lithium hexafluoroarsenate(V) (LiAsF6) in R-3, strained +3.38% in shear between [11-20] and [1-100] by DFT-PBEsol → static dielectric constant 5.8